Mg1 S2 Se2 Zn3 [Pm] | SCAN+rVV10 | E_form -1.00 eV/atom
ordered InAs0.2Sb0.8 [Cm] | HISS+SOC | volume 33.0 Å3/atom
Al3 As4 Ga1 In2 Sb2 [Cm] | HISS+SOC | calculated VBM–CBM gap 0.63 eV
Nb2 Pt1 [I4/mcm] | hybrid DFT (HSE06) | bulk elastic modulus 233 GPa